Computed values

Q: What does DFT-r2SCAN give for WTiS3Se in P3m1 (remark: doubtful: it includes the strain energy of another functional's geometry)?
A: The formation energy is -1.05 eV per atom.

Task: estimate the DFT-PBEsol result for trigonal Al2Cu2Ag2Au3 in P3m1, no. 156.
Answer: formation energy -0.17 eV per atom

Task: estimate the vdW-DF-cx result for tetragonal CaBSnN in P4/nmm, no. 129 (remark: doubtful: it includes the strain energy of another functional's geometry).
Answer: formation energy -0.45 eV per atom

Task: estimate the DFT-PBEsol result for orthorhombic Sn2CaBaO6 in Imm2, no. 44.
Answer: formation energy -2.30 eV per atom

Task: estimate the DFT-r2SCAN result for trigonal tin(IV) oxide (SnO2) in P3_221, no. 154 (remark: doubtful: it includes the strain energy of another functional's geometry).
Answer: formation energy -1.49 eV per atom
Measurements on SnO2 (rutile, P42/mnm) find a formation enthalpy of -138.8 kcal/mol.

Task: estimate the DFT-PBE result for orthorhombic Ga2AlMn2 in Cmmm, no. 65.
Answer: formation energy -0.06 eV per atom

Q: What does WC give for monoclinic gallium sesquioxide (remark: doubtful: the pseudopotential, basis or grid may have caused an error)?
A: The formation energy is -1.93 eV per atom.
In experiments on Ga2O3 (C2/m), the formation enthalpy is -1089.1 kJ/mol (monoclinic, 298 K).

Task: estimate the DFT-PBE result for cubic Hf2MoTi in Fm-3m, no. 225.
Answer: formation energy 0.05 eV per atom